According to DFT (r2SCAN), Si on Hf's site next to Si on Hf's site in monoclinic HfO2 in P21/c (remark: some electrons of Si_Hf–Si_Hf(-4) may be the host's own; Si_Hf–Si_Hf(-4) may not be converged; some electrons of Si_Hf(-2) may be the host's own) has a binding energy (positive if they attract) (Si_Hf(-2) + Si_Hf(-2) → Si_Hf–Si_Hf(-4)) of -0.37 eV.

According to DFT (r2SCAN), the Y_Zr-Fᵢ associate in monoclinic zirconium(IV) oxide in #14 (remark: Y_Zr–F_i can rearrange into a lower defect; F_i can rearrange into a lower defect) has a binding energy (positive if they attract) (Y_Zr(-1) + F_i(-1) → Y_Zr–F_i(-2)) of 0.22 eV.